Calculated properties

Formula, Symmetry, Method, Result
LaNb3O9, "P2_1/m, no. 11", DFT (r2SCAN), K/μ 1.70; P-wave velocity V_P 6.59 km s⁻¹; shear sound velocity 3.79 km s⁻¹; average sound velocity 4.21 km s⁻¹; θ_D 531 K; minimum lattice thermal conductivity 1.4 W/m-K
Zn2Mn9O13, "P-1, no. 2", r2SCAN+U, electron effective mass m* 2.80 m₀
Mg2Ir2B, "Immm, no. 71", DFT (r2SCAN), DOS at the Fermi level (SOC included) 0.23 per eV per atom; atomisation energy per atom including spin-orbit effects 5.03 eV atom⁻¹
Ca4RhAu, C2/c, DFT (r2SCAN), absorptive part of the interband relative permittivity at 0.5 eV 60; absorptive part of the interband relative permittivity at 0.75 eV 41; absorptive part of the interband relative permittivity at 1 eV 30; absorptive part of the interband relative permittivity at 1.25 eV 25; absorptive part of the interband relative permittivity at 1.5 eV 19; absorptive part of the interband relative permittivity at 2 eV 10
RhV3O9, "C2/c, no. 15", DFT (r2SCAN), ΔH_f -2.19 eV atom⁻¹
MgZrV2O6, P1, r2SCAN+U, elastic modulus c24 4.1 GPa; elastic modulus c25 5.7 GPa; elastic modulus c26 -6.6 GPa; elastic modulus c34 3.5 GPa; elastic modulus c35 2.7 GPa; elastic modulus c36 0.0 GPa
Li2VF5·H2O, P-1, r2SCAN+U, magnetization 0.21 T
Ag3Bi, "P6_3/mmc, no. 194", DFT (r2SCAN), reflectance at 450 nm 64 %; reflectance at 550 nm 65 %; reflectance at 633 nm 66 %; reflectance at 650 nm 65 %